We ran r2SCAN+rVV10 on a shorted capacitor of polar (Pca21) Hf0.5Zr0.5O2 (001) between Ti-ended TiN(111) electrodes (8 cation planes thick, ordered alloy, rock-salt TiN strained to fit the film, abrupt single-domain model, polarization counted from cubic fluorite, polarized from bottom to top, with one added O atom between cation planes 7 and 8 from the bottom, one per 79 Å², neutral cell) (remark: not checked against measurements; the added atom left the layer that it was put in; the film became distorted at an interface) and found that its relaxed nearest-neighbor O–Zr distance for the added O is 2.11 Å, its distance from the added O to the nearest O (after relaxation) is 2.35 Å and its relaxed nearest-neighbor O–Hf distance for the added O is 2.08 Å.